First-principles data

## C₇H₃IN₄ (P2₁, no. 4)
LDA results
hole effective mass (harmonic mean over directions): 2.265 m_0

## SrSbVO5 (P-1), -1% biaxial strain in the (100) plane
HSE06 results
calculated electronic band gap: 3.46 eV

## ZrNbCAs (P3m1, no. 156)
HSE06 results
calculated electronic band gap: 0.00 eV

## InGaS3 (Cmc21), -1% uniaxial strain along [001]
PET-OMAD-S+D3(BJ) (machine-learned potential) results
cell volume per atom: 20.9 Å^3/atom

## Al3Ga3S6TeSe2 (Cm), +2% biaxial strain in the (001) plane
PBEsol results
calculated lowest direct bandgap: 0.662 eV

## CoPt2Ni5 (I4/mmm)
r2SCAN results
total magnetic moment per atom: 0.76 μB per atom

## Co₆Sn₅Al (Cmmm, no. 65), under biaxial strain of +2.4% in the (010) plane
PBEsol results
total magnetic moment per atom: 0.31 μB per atom

## ordered Sr₀.₂₅Ca₁.₇₅Ni (P1, no. 1), under biaxial strain of +3% in the (100) plane
PBEsol results
cell volume per atom: 29.6 Å^3/atom